Simulation summary

gaseous P(NH2)(OtBu)2, name: aminobis(tert-butoxy)phosphine by binary-encounter-Bethe (BEB) theory on G0W0 levels//ωB97X-D3(BJ) (remark: not checked against measurements) -> electron energy at the peak of the ionization cross section 76 eV
gaseous P(vinyl)3, name: trivinylphosphine by binary-encounter-Bethe (BEB) theory on G0W0 levels//ωB97X-D3(BJ) (remark: not checked against measurements) -> electron energy at the peak of the ionization cross section 68 eV
gaseous Mg(SiMe3)2, name: bis(trimethylsilyl)magnesium by binary-encounter-Bethe (BEB) theory on Hartree-Fock orbitals with an ωB97M-V threshold (remark: not checked against measurements) -> electron energy at the peak of the ionization cross section 64 eV
gaseous Si(nPr)Cl3, name: trichloro(propyl)silane by binary-encounter-Bethe (BEB) theory on G0W0 levels//ωB97X-D3(BJ) (remark: not checked against measurements) -> electron energy at the peak of the ionization cross section 70 eV
gaseous SnMe3(NHMe), name: trimethyl(methylamido)tin by binary-encounter-Bethe (BEB) theory on G0W0 levels//ωB97X-D3(BJ) (remark: not checked against measurements) -> electron energy at the peak of the ionization cross section 68 eV
gaseous AsMe2(SiMe3), name: dimethyl(trimethylsilyl)arsine by binary-encounter-Bethe (BEB) theory on Hartree-Fock orbitals with an ωB97M-V threshold (remark: not checked against measurements) -> electron energy at the peak of the ionization cross section 68 eV
gaseous Al(NH2)2, name: diamidoaluminium by binary-encounter-Bethe (BEB) theory on G0W0 levels//ωB97X-D3(BJ) (remark: not checked against measurements) -> electron energy at the peak of the ionization cross section 66 eV
gaseous Si2Cl6, name: hexachlorodisilane (HCDS) by binary-encounter-Bethe (BEB) theory on G0W0 levels//ωB97X-D3(BJ) (remark: not checked against measurements) -> electron energy at the peak of the ionization cross section 68 eV
gaseous CdF2, name: cadmium difluoride by binary-encounter-Bethe (BEB) theory on G0W0 levels//ωB97X-D3(BJ) (remark: not checked against measurements) -> electron energy at the peak of the ionization cross section 112 eV
gaseous AlMe(O2CH), name: (formato)(methyl)aluminium by binary-encounter-Bethe (BEB) theory on G0W0 levels//ωB97X-D3(BJ) (remark: not checked against measurements) -> electron energy at the peak of the ionization cross section 76 eV
gaseous GeMe(NMe2), name: (dimethylamido)(methyl)germanium by binary-encounter-Bethe (BEB) theory on G0W0 levels//ωB97X-D3(BJ) (remark: not checked against measurements) -> electron energy at the peak of the ionization cross section 67 eV
gaseous Zn(OH)(acac), name: (acetylacetonato)(hydroxo)zinc by binary-encounter-Bethe (BEB) theory on G0W0 levels//ωB97X-D3(BJ) (remark: not checked against measurements) -> electron energy at the peak of the ionization cross section 92 eV
gaseous AlMe2F, name: fluorodimethylaluminium by binary-encounter-Bethe (BEB) theory on G0W0 levels//ωB97X-D3(BJ) (remark: not checked against measurements) -> electron energy at the peak of the ionization cross section 77 eV
gaseous PCl2(OtBu), name: (tert-butoxy)dichlorophosphine by binary-encounter-Bethe (BEB) theory on G0W0 levels//ωB97X-D3(BJ) (remark: not checked against measurements) -> electron energy at the peak of the ionization cross section 73 eV
gaseous SbH2(OEt), name: ethoxodihydridoantimony by binary-encounter-Bethe (BEB) theory on G0W0 levels//ωB97X-D3(BJ) (remark: not checked against measurements) -> electron energy at the peak of the ionization cross section 69 eV
gaseous AlEt3, name: triethylaluminium by binary-encounter-Bethe (BEB) theory on G0W0 levels//ωB97X-D3(BJ) (remark: not checked against measurements) -> electron energy at the peak of the ionization cross section 68 eV
gaseous MgCpPh, name: (cyclopentadienyl)(phenyl)magnesium by binary-encounter-Bethe (BEB) theory on Hartree-Fock orbitals with an ωB97M-V threshold (remark: not checked against measurements) -> electron energy at the peak of the ionization cross section 70 eV
gaseous CH2=NH, name: methanimine by binary-encounter-Bethe (BEB) theory on G0W0 levels//ωB97X-D3(BJ) (remark: not checked against measurements) -> electron energy at the peak of the ionization cross section 79 eV
gaseous SiHFCl, name: chlorofluorosilyl radical by binary-encounter-Bethe (BEB) theory on G0W0 levels//ωB97X-D3(BJ) (remark: not checked against measurements) -> electron energy at the peak of the ionization cross section 76 eV
gaseous SiMe(NC4H8), name: methyl(pyrrolidino)silicon by binary-encounter-Bethe (BEB) theory on G0W0 levels//ωB97X-D3(BJ) (remark: not checked against measurements) -> electron energy at the peak of the ionization cross section 68 eV
gaseous [InI3]2, name: indium triiodide dimer by binary-encounter-Bethe (BEB) theory on G0W0 levels//ωB97X-D3(BJ) (remark: not checked against measurements) -> electron energy at the peak of the ionization cross section 56 eV
gaseous GaCl3(SMe2), name: trichloro(dimethyl sulfide)gallium by binary-encounter-Bethe (BEB) theory on G0W0 levels//ωB97X-D3(BJ) (remark: not checked against measurements) -> electron energy at the peak of the ionization cross section 70 eV
gaseous SiEtCl, name: chloro(ethyl)silicon by binary-encounter-Bethe (BEB) theory on G0W0 levels//ωB97X-D3(BJ) (remark: not checked against measurements) -> electron energy at the peak of the ionization cross section 66 eV
gaseous SiF3(OSiMe3), name: trifluoro(trimethylsiloxy)silane by binary-encounter-Bethe (BEB) theory on G0W0 levels//ωB97X-D3(BJ) (remark: not checked against measurements) -> electron energy at the peak of the ionization cross section 86 eV